{"compound": "Ag₂NiO₂ (silver nickel oxide)", "space_group": "C2/m", "method": "r2SCAN+rVV10", "remark": "the magnetic order is undecided", "largest atomic moment [μB]": 0.89, "magnetisation [T]": 0.00, "size of the spin polarisation at Fermi level [%]": 0.00, "lead of parallel spins over the best other order [meV per magnetic atom]": -1}
{"compound": "(001)-oriented LTO La₂NiO₄ surface", "method": "band alignment (HSE06, as a correction to r2SCAN+U)", "remark": "about 2.0 eV more on a face of like energy", "barrier for electrons from GaAs by HSE06 [eV]": 1.78}
{"compound": "CaY₂O₄ (calcium yttrium oxide)", "space_group": "Pnma", "method": "DFT-HSE06", "calculated least direct gap [eV]": 5.32}
{"compound": "MnRhAs", "space_group": "P-62m", "system": "(10-11) surface", "method": "DFT-r2SCAN", "surface energy [J/m²]": 1.17}
{"compound": "(100)-oriented Y₂Te₂S surface", "space_group": "Fddd", "method": "r2SCAN+rVV10", "surface energy [J/m²]": 0.53}
{"compound": "(110)-oriented cubic antiperovskite Ca₃BiN surface", "method": "DFT-r2SCAN", "ionization potential [eV]": 2.00}
{"compound": "Pb₃TiO₅ (lead titanium oxide)", "space_group": "P2₁/m", "method": "DD-RSH-CAM with spin-orbit coupling", "calculated band gap [eV]": 3.14}
{"compound": "Nd₂BC", "space_group": "C2/m", "method": "r2SCAN+D4", "formation energy [eV per atom]": -0.41}
{"compound": "CoBeGe2P4", "space_group": "I-4", "method": "DFT-r2SCAN", "density [g/cm³]": 3.84, "cohesive energy [eV/atom]": 3.94}
{"compound": "Ba₂ScPaO₆ (barium scandium protactinium oxide)", "space_group": "Fm3̄m", "system": "(111) slab", "method": "DFT-r2SCAN", "surface energy [J/m²]": 1.47}
{"compound": "Tb₃NS₃", "space_group": "Pnma", "method": "derived from HSE06, and from the study of doping limits (r2SCAN, against HSE06's band edges)", "span between the two doping limits [eV]": 1.95}
{"compound": "Li₇Ti₁₁O₂₄ (lithium titanium oxide)", "space_group": "C2/m", "method": "DFT-r2SCAN", "density [g/cm³]": 3.63, "energy above competing phases [meV/atom]": 0, "cohesive energy [eV/atom]": 6.20, "states at Fermi level [per eV per atom]": 0.16}